Crystal  Symmetry  Theory  Volume per atom [Å³/atom]
NaCuF$_4$  Cmc2$_1$, no. 36  r2SCAN  12.3